Computed values

* ScGe2SbTe5 (space group P3m1), -3% equibiaxial strain in (0001): rev-vdW-DF2 ΔE vs. the undeformed cell 14.63 meV/atom, average in-plane stress (σ_xx + σ_yy)/2 (tensile > 0) -2.738 GPa